First-principles data

Q: What does MACE-MPA-0 (machine-learned potential) give for trigonal GeSi5C2 in P3m1?
A: The volume is 15.1 Å³/atom.

Q: What does LDA give for monoclinic HgCu2SiSeTe3 in Cm (under uniaxial strain of -2.4% in the [100] direction)?
A: The density of states within about 0.2 eV of the Fermi level is 0.026 states/eV per atom.